According to PBE, tetragonal Sr₅Ge₃ [I4/mcm] has a crystallographic density Dx of 4.10 g/cc, a decomposition energy (negative if stable) of 3 meV/atom, a cohesive energy (E_coh) of 2.96 eV/atom and a density of states at the Fermi energy of 0.37 per eV per atom. According to r²SCAN, orthorhombic Mo₂VSi₆ [C222] has a crystallographic density Dx of 5.82 g/cc, a decomposition energy (negative if stable) of 20 meV/atom, a cohesive energy (E_coh) of 5.33 eV/atom and a density of states at the Fermi energy of 0.27 per eV per atom.